Computed values

Crystal; Symmetry; System; Functional; Remark; Result
Pt on Si's site near the interface of pseudomorphic Si0.75Ge0.25 on Si(001); -; 1.9 Å into the Si from interface 1, at a site bonded to 4 Si, Fermi level at the VBM of Si0.75Ge0.25, against fcc Pt and Si; hybrid DFT (HSE06); "one site in one model; a hybrid's energy for a metal is a doubtful reference; not checked against measurements"; "E^f (q = +2) 0.54 eV; E^f (q = +1) 0.36 eV; E^f (q = 0) 0.38 eV; E^f (q = -1) 1.01 eV; E^f (q = -2) 1.99 eV"
wurtzite aluminum nitride; P63mc, #186; Hf incorporated on the Al sublattice complexed with O incorporated on the N sublattice, charge -1, Cs symmetry, atom: the defect's O, with 3 Al and 1 Hf as neighbours; DFT (r2SCAN); -; "on-site IFC along the stiffest principal axis (rest of the lattice fixed) 29.0 eV/Å²; self-force constant along the middle principal axis with the rest of the lattice frozen 19.8 eV/Å²; on-site IFC (softest axis, other atoms fixed) 12.9 eV/Å²"